Computed values

- BST50 (BaSrTi$_2$O$_6$) (space group I4mm), electron transport: r2SCAN with spin–orbit coupling absolute Seebeck coefficient S(T = 900 K) at doping level N = 1e+18 cm⁻³ -684 uV/K, absolute Seebeck coefficient S(T = 900 K) at doping level N = 1e+19 cm⁻³ -486 uV/K, absolute Seebeck coefficient S(T = 900 K) at doping level N = 1e+20 cm⁻³ -293 uV/K, absolute Seebeck coefficient S(T = 900 K) at doping level N = 1e+21 cm⁻³ -135 uV/K
- BaLaAgSeS$_2$ (space group Cmcm), holes: HSE06 with spin–orbit coupling absolute Seebeck coefficient S(T = 900 K) at doping level N = 1e+18 cm⁻³ 694 uV/K, absolute Seebeck coefficient S(T = 900 K) at doping level N = 1e+19 cm⁻³ 496 uV/K, absolute Seebeck coefficient S(T = 900 K) at doping level N = 1e+20 cm⁻³ 304 uV/K, absolute Seebeck coefficient S(T = 900 K) at doping level N = 1e+21 cm⁻³ 135 uV/K
- LiYS$_2$ (space group R-3m), holes: r2SCAN with spin–orbit coupling absolute Seebeck coefficient S(T = 900 K) at doping level N = 1e+18 cm⁻³ 711 uV/K, absolute Seebeck coefficient S(T = 900 K) at doping level N = 1e+19 cm⁻³ 513 uV/K, absolute Seebeck coefficient S(T = 900 K) at doping level N = 1e+20 cm⁻³ 318 uV/K, absolute Seebeck coefficient S(T = 900 K) at doping level N = 1e+21 cm⁻³ 153 uV/K
- NdIrSi$_3$ (space group I4mm), electron transport: r2SCAN with spin–orbit coupling (remark: The undoped crystal's own electrons and holes change the coefficient by 10 μV/K or more up to 10²¹ per cm³ at 300 K, up to 10²¹ at 600 K and up to 10²¹ at 900 K, and the second set's often at heavier doping and lower temperature too. Those values, of which some even have their sign reversed, hang on the overlap, and on giving electrons and holes the same relaxation time. In the DFT code and without spin-orbit coupling, HSE06 gives these bands no gap) absolute Seebeck coefficient S(T = 900 K) at doping level N = 1e+18 cm⁻³ 5 uV/K, absolute Seebeck coefficient S(T = 900 K) at doping level N = 1e+19 cm⁻³ 5 uV/K, absolute Seebeck coefficient S(T = 900 K) at doping level N = 1e+20 cm⁻³ 5 uV/K, absolute Seebeck coefficient S(T = 900 K) at doping level N = 1e+21 cm⁻³ 3 uV/K
- NaGaCr$_2$O$_8$ (space group C2/m), holes: HSE06 with spin–orbit coupling absolute Seebeck coefficient S(T = 900 K) at doping level N = 1e+18 cm⁻³ 791 uV/K, absolute Seebeck coefficient S(T = 900 K) at doping level N = 1e+19 cm⁻³ 592 uV/K, absolute Seebeck coefficient S(T = 900 K) at doping level N = 1e+20 cm⁻³ 394 uV/K, absolute Seebeck coefficient S(T = 900 K) at doping level N = 1e+21 cm⁻³ 197 uV/K
- BaTa6O16 (space group Amm2), electrons: r2SCAN with spin–orbit coupling absolute Seebeck coefficient S(T = 900 K) at doping level N = 1e+18 cm⁻³ -694 uV/K, absolute Seebeck coefficient S(T = 900 K) at doping level N = 1e+19 cm⁻³ -496 uV/K, absolute Seebeck coefficient S(T = 900 K) at doping level N = 1e+20 cm⁻³ -300 uV/K, absolute Seebeck coefficient S(T = 900 K) at doping level N = 1e+21 cm⁻³ -120 uV/K
- tetragonal strontium molybdate, holes: HSE06 with spin–orbit coupling absolute Seebeck coefficient S(T = 900 K) at doping level N = 1e+18 cm⁻³ 856 uV/K, absolute Seebeck coefficient S(T = 900 K) at doping level N = 1e+19 cm⁻³ 657 uV/K, absolute Seebeck coefficient S(T = 900 K) at doping level N = 1e+20 cm⁻³ 459 uV/K, absolute Seebeck coefficient S(T = 900 K) at doping level N = 1e+21 cm⁻³ 262 uV/K
- Zr2TeS3 (space group C2/m), holes: HSE06 with spin–orbit coupling absolute Seebeck coefficient S(T = 900 K) at doping level N = 1e+18 cm⁻³ 143 uV/K, absolute Seebeck coefficient S(T = 900 K) at doping level N = 1e+19 cm⁻³ 190 uV/K, absolute Seebeck coefficient S(T = 900 K) at doping level N = 1e+20 cm⁻³ 171 uV/K
- NaCl-type terbium bismuthide, electron transport: HSE06 absolute Seebeck coefficient S(T = 900 K) at doping level N = 1e+18 cm⁻³ -13 uV/K, absolute Seebeck coefficient S(T = 900 K) at doping level N = 1e+19 cm⁻³ -13 uV/K, absolute Seebeck coefficient S(T = 900 K) at doping level N = 1e+20 cm⁻³ -15 uV/K, absolute Seebeck coefficient S(T = 900 K) at doping level N = 1e+21 cm⁻³ -24 uV/K
- Ag2MgGeO4 (space group I-4), electrons: HSE06 with spin–orbit coupling absolute Seebeck coefficient S(T = 900 K) at doping level N = 1e+18 cm⁻³ -498 uV/K, absolute Seebeck coefficient S(T = 900 K) at doping level N = 1e+19 cm⁻³ -302 uV/K, absolute Seebeck coefficient S(T = 900 K) at doping level N = 1e+20 cm⁻³ -129 uV/K
- BaSrBiSbO$_6$ (space group R3), holes: HSE06 with spin–orbit coupling absolute Seebeck coefficient S(T = 900 K) at doping level N = 1e+18 cm⁻³ 744 uV/K, absolute Seebeck coefficient S(T = 900 K) at doping level N = 1e+19 cm⁻³ 546 uV/K, absolute Seebeck coefficient S(T = 900 K) at doping level N = 1e+20 cm⁻³ 348 uV/K, absolute Seebeck coefficient S(T = 900 K) at doping level N = 1e+21 cm⁻³ 150 uV/K
- chalcopyrite silver aluminum sulfide (space group I-42d), holes: r2SCAN with spin–orbit coupling absolute Seebeck coefficient S(T = 900 K) at doping level N = 1e+18 cm⁻³ 822 uV/K, absolute Seebeck coefficient S(T = 900 K) at doping level N = 1e+19 cm⁻³ 624 uV/K, absolute Seebeck coefficient S(T = 900 K) at doping level N = 1e+20 cm⁻³ 425 uV/K, absolute Seebeck coefficient S(T = 900 K) at doping level N = 1e+21 cm⁻³ 224 uV/K
- Ag(XeF$_2$)$_2$(PF$_6$) (space group I4/mcm), holes: r2SCAN with spin–orbit coupling absolute Seebeck coefficient S(T = 900 K) at doping level N = 1e+18 cm⁻³ 716 uV/K, absolute Seebeck coefficient S(T = 900 K) at doping level N = 1e+19 cm⁻³ 518 uV/K, absolute Seebeck coefficient S(T = 900 K) at doping level N = 1e+20 cm⁻³ 320 uV/K, absolute Seebeck coefficient S(T = 900 K) at doping level N = 1e+21 cm⁻³ 127 uV/K
- YCu$_2$ScTe$_4$ (space group P2/m), holes: r2SCAN with spin–orbit coupling (remark: The undoped crystal's own electrons and holes change the coefficient by 10 μV/K or more up to 10¹⁸ per cm³ at 300 K, up to 10¹⁹ at 600 K and up to 10²⁰ at 900 K, and the second set's often at heavier doping and lower temperature too. Those values hang on the gap, and on giving electrons and holes the same relaxation time. r2SCAN usually makes a gap too narrow. HSE06 gives these bands a gap of 0.49 eV) absolute Seebeck coefficient S(T = 900 K) at doping level N = 1e+18 cm⁻³ 55 uV/K, absolute Seebeck coefficient S(T = 900 K) at doping level N = 1e+19 cm⁻³ 107 uV/K, absolute Seebeck coefficient S(T = 900 K) at doping level N = 1e+20 cm⁻³ 172 uV/K, absolute Seebeck coefficient S(T = 900 K) at doping level N = 1e+21 cm⁻³ 64 uV/K
- Al$_{11}$O$_{15}$N (space group P1), electron transport: HSE06 with spin–orbit coupling absolute Seebeck coefficient S(T = 900 K) at doping level N = 1e+18 cm⁻³ -515 uV/K, absolute Seebeck coefficient S(T = 900 K) at doping level N = 1e+19 cm⁻³ -319 uV/K, absolute Seebeck coefficient S(T = 900 K) at doping level N = 1e+20 cm⁻³ -140 uV/K
- Mg$_2$ZnWN$_4$ (space group I-42m), holes: r2SCAN with spin–orbit coupling absolute Seebeck coefficient S(T = 900 K) at doping level N = 1e+18 cm⁻³ 817 uV/K, absolute Seebeck coefficient S(T = 900 K) at doping level N = 1e+19 cm⁻³ 619 uV/K, absolute Seebeck coefficient S(T = 900 K) at doping level N = 1e+20 cm⁻³ 421 uV/K, absolute Seebeck coefficient S(T = 900 K) at doping level N = 1e+21 cm⁻³ 226 uV/K
- ZnGaAlTe2Se2 (space group P1), holes: HSE06 with spin–orbit coupling absolute Seebeck coefficient S(T = 900 K) at doping level N = 1e+18 cm⁻³ 647 uV/K, absolute Seebeck coefficient S(T = 900 K) at doping level N = 1e+19 cm⁻³ 450 uV/K, absolute Seebeck coefficient S(T = 900 K) at doping level N = 1e+20 cm⁻³ 263 uV/K, absolute Seebeck coefficient S(T = 900 K) at doping level N = 1e+21 cm⁻³ 122 uV/K
- PtTiO4 (space group I41md), holes: HSE06 with spin–orbit coupling absolute Seebeck coefficient S(T = 900 K) at doping level N = 1e+18 cm⁻³ 782 uV/K, absolute Seebeck coefficient S(T = 900 K) at doping level N = 1e+19 cm⁻³ 584 uV/K, absolute Seebeck coefficient S(T = 900 K) at doping level N = 1e+20 cm⁻³ 387 uV/K, absolute Seebeck coefficient S(T = 900 K) at doping level N = 1e+21 cm⁻³ 195 uV/K
- KAuS (space group Cmcm), holes: r2SCAN with spin–orbit coupling absolute Seebeck coefficient S(T = 900 K) at doping level N = 1e+18 cm⁻³ 756 uV/K, absolute Seebeck coefficient S(T = 900 K) at doping level N = 1e+19 cm⁻³ 558 uV/K, absolute Seebeck coefficient S(T = 900 K) at doping level N = 1e+20 cm⁻³ 362 uV/K, absolute Seebeck coefficient S(T = 900 K) at doping level N = 1e+21 cm⁻³ 181 uV/K
- Sr$_2$CuGaO$_3$S (space group P4/nmm), holes: HSE06 with spin–orbit coupling absolute Seebeck coefficient S(T = 900 K) at doping level N = 1e+18 cm⁻³ 688 uV/K, absolute Seebeck coefficient S(T = 900 K) at doping level N = 1e+19 cm⁻³ 489 uV/K, absolute Seebeck coefficient S(T = 900 K) at doping level N = 1e+20 cm⁻³ 291 uV/K, absolute Seebeck coefficient S(T = 900 K) at doping level N = 1e+21 cm⁻³ 100 uV/K
- Sb$_2$TeSe$_2$ (space group R3m), electron transport: r2SCAN with spin–orbit coupling (remark: The undoped crystal's own electrons and holes change the coefficient by 10 μV/K or more up to 10¹⁹ per cm³ at 600 K and up to 10¹⁹ at 900 K, and the second set's often at heavier doping and lower temperature too. Those values, of which some even have their sign reversed, hang on the gap, and on giving electrons and holes the same relaxation time. r2SCAN usually makes a gap too narrow. HSE06 gives these bands a gap of 0.32 eV) absolute Seebeck coefficient S(T = 900 K) at doping level N = 1e+18 cm⁻³ 36 uV/K, absolute Seebeck coefficient S(T = 900 K) at doping level N = 1e+19 cm⁻³ -71 uV/K, absolute Seebeck coefficient S(T = 900 K) at doping level N = 1e+20 cm⁻³ -168 uV/K
- CaFe2O4-type strontium yttrium oxide, holes: HSE06 with spin–orbit coupling absolute Seebeck coefficient S(T = 900 K) at doping level N = 1e+18 cm⁻³ 803 uV/K, absolute Seebeck coefficient S(T = 900 K) at doping level N = 1e+19 cm⁻³ 605 uV/K, absolute Seebeck coefficient S(T = 900 K) at doping level N = 1e+20 cm⁻³ 408 uV/K, absolute Seebeck coefficient S(T = 900 K) at doping level N = 1e+21 cm⁻³ 217 uV/K
- Sr$_3$In(BO$_3$)$_3$ (space group R-3), holes: r2SCAN with spin–orbit coupling (remark: The holes are so heavy that they may hop rather than move in bands, which the calculation assumes) absolute Seebeck coefficient S(T = 900 K) at doping level N = 1e+18 cm⁻³ 857 uV/K, absolute Seebeck coefficient S(T = 900 K) at doping level N = 1e+19 cm⁻³ 659 uV/K, absolute Seebeck coefficient S(T = 900 K) at doping level N = 1e+20 cm⁻³ 460 uV/K, absolute Seebeck coefficient S(T = 900 K) at doping level N = 1e+21 cm⁻³ 259 uV/K
- CdZnO2 (space group P-4m2), holes: r2SCAN with spin–orbit coupling (remark: The undoped crystal's own electrons and holes change the coefficient by 10 μV/K or more up to 10¹⁹ per cm³ at 600 K and up to 10²⁰ at 900 K, and the second set's often at heavier doping and lower temperature too. Those values, of which some even have their sign reversed, hang on the gap, and on giving electrons and holes the same relaxation time. r2SCAN usually makes a gap too narrow. HSE06 gives these bands a gap of 1.44 eV) absolute Seebeck coefficient S(T = 900 K) at doping level N = 1e+18 cm⁻³ -151 uV/K, absolute Seebeck coefficient S(T = 900 K) at doping level N = 1e+19 cm⁻³ -31 uV/K, absolute Seebeck coefficient S(T = 900 K) at doping level N = 1e+20 cm⁻³ 376 uV/K, absolute Seebeck coefficient S(T = 900 K) at doping level N = 1e+21 cm⁻³ 228 uV/K
- double perovskite NaBa$_2$IO$_6$, holes: r2SCAN with spin–orbit coupling absolute Seebeck coefficient S(T = 900 K) at doping level N = 1e+18 cm⁻³ 863 uV/K, absolute Seebeck coefficient S(T = 900 K) at doping level N = 1e+19 cm⁻³ 664 uV/K, absolute Seebeck coefficient S(T = 900 K) at doping level N = 1e+20 cm⁻³ 466 uV/K, absolute Seebeck coefficient S(T = 900 K) at doping level N = 1e+21 cm⁻³ 267 uV/K
- Ag(C$_4$H$_4$N$_2$)(NO$_2$) (space group C2/c), holes: HSE06 with spin–orbit coupling absolute Seebeck coefficient S(T = 900 K) at doping level N = 1e+18 cm⁻³ 768 uV/K, absolute Seebeck coefficient S(T = 900 K) at doping level N = 1e+19 cm⁻³ 570 uV/K, absolute Seebeck coefficient S(T = 900 K) at doping level N = 1e+20 cm⁻³ 372 uV/K, absolute Seebeck coefficient S(T = 900 K) at doping level N = 1e+21 cm⁻³ 178 uV/K
- LiLa$_2$HO$_3$ (space group Immm), electron transport: HSE06 with spin–orbit coupling absolute Seebeck coefficient S(T = 900 K) at doping level N = 1e+18 cm⁻³ -634 uV/K, absolute Seebeck coefficient S(T = 900 K) at doping level N = 1e+19 cm⁻³ -436 uV/K, absolute Seebeck coefficient S(T = 900 K) at doping level N = 1e+20 cm⁻³ -241 uV/K, absolute Seebeck coefficient S(T = 900 K) at doping level N = 1e+21 cm⁻³ -69 uV/K
- α-strontium cyanamide, holes: HSE06 with spin–orbit coupling absolute Seebeck coefficient S(T = 900 K) at doping level N = 1e+18 cm⁻³ 803 uV/K, absolute Seebeck coefficient S(T = 900 K) at doping level N = 1e+19 cm⁻³ 605 uV/K, absolute Seebeck coefficient S(T = 900 K) at doping level N = 1e+20 cm⁻³ 408 uV/K, absolute Seebeck coefficient S(T = 900 K) at doping level N = 1e+21 cm⁻³ 225 uV/K
- CuGeAsS (space group R3m), electron transport: r2SCAN with spin–orbit coupling (remark: The undoped crystal's own electrons and holes change the coefficient by 10 μV/K or more up to 10¹⁹ per cm³ at 300 K, up to 10²⁰ at 600 K and up to 10²⁰ at 900 K, and the second set's often at heavier doping and lower temperature too. Those values hang on the overlap, and on giving electrons and holes the same relaxation time. r2SCAN can close a real gap. HSE06 gives these bands a gap of 0.40 eV) absolute Seebeck coefficient S(T = 900 K) at doping level N = 1e+18 cm⁻³ -82 uV/K, absolute Seebeck coefficient S(T = 900 K) at doping level N = 1e+19 cm⁻³ -85 uV/K, absolute Seebeck coefficient S(T = 900 K) at doping level N = 1e+20 cm⁻³ -112 uV/K, absolute Seebeck coefficient S(T = 900 K) at doping level N = 1e+21 cm⁻³ -81 uV/K
- tetragonal lead titanate, holes: r2SCAN with spin–orbit coupling absolute Seebeck coefficient S(T = 900 K) at doping level N = 1e+18 cm⁻³ 636 uV/K, absolute Seebeck coefficient S(T = 900 K) at doping level N = 1e+19 cm⁻³ 438 uV/K, absolute Seebeck coefficient S(T = 900 K) at doping level N = 1e+20 cm⁻³ 245 uV/K, absolute Seebeck coefficient S(T = 900 K) at doping level N = 1e+21 cm⁻³ 94 uV/K
- TiRuSi (space group Pnma), electron transport: r2SCAN with spin–orbit coupling (remark: The undoped crystal's own electrons and holes change the coefficient by 10 μV/K or more up to 10²¹ per cm³ at 300 K, up to 10²¹ at 600 K and up to 10²¹ at 900 K, and the second set's often at heavier doping and lower temperature too. Those values hang on the overlap, and on giving electrons and holes the same relaxation time. HSE06 gives these bands no gap) absolute Seebeck coefficient S(T = 900 K) at doping level N = 1e+18 cm⁻³ -22 uV/K, absolute Seebeck coefficient S(T = 900 K) at doping level N = 1e+19 cm⁻³ -23 uV/K, absolute Seebeck coefficient S(T = 900 K) at doping level N = 1e+20 cm⁻³ -25 uV/K, absolute Seebeck coefficient S(T = 900 K) at doping level N = 1e+21 cm⁻³ -47 uV/K
- holmium oxysulfate (Ho$_2$O$_2$(SO$_4$)) (space group C2/c), electron transport: r2SCAN with spin–orbit coupling absolute Seebeck coefficient S(T = 900 K) at doping level N = 1e+18 cm⁻³ -664 uV/K, absolute Seebeck coefficient S(T = 900 K) at doping level N = 1e+19 cm⁻³ -466 uV/K, absolute Seebeck coefficient S(T = 900 K) at doping level N = 1e+20 cm⁻³ -272 uV/K, absolute Seebeck coefficient S(T = 900 K) at doping level N = 1e+21 cm⁻³ -97 uV/K